Simulation summary

Crystal & Space group & Theory & Mean density of states in a window of roughly ±0.4 eV centred on EF [states/eV per atom] & Hill shear modulus [GPa] & Hill-averaged Young's modulus [GPa] & Elastic modulus C11 [GPa] & Elastic modulus C12 [GPa] & Elastic modulus C13 [GPa] \\
\hline
Y4InSe2S & I4/mmm & r2SCAN & 0.273 & 44.60 & 111.3 & 175.6 & 22.99 & 21.18 \\